- Cu4BaSe3 (space group Cmcm, orthorhombic), substitutional Cl on the Se site (ClSe) (6-fold site), 1 in every 12 substituted: r2SCAN average bond length at the dopant site (6 nearest neighbors) 3.021 Å, lattice volume change on a per-atom basis 3.543 %
- Ta2Zn3O8 (space group C2/c, monoclinic), substitutional K on the Ta site (KTa), 1 in every 4 substituted: PBEsol average bond length at the dopant site (6 nearest neighbors) 2.681 Å, lattice volume change on a per-atom basis 3.349 %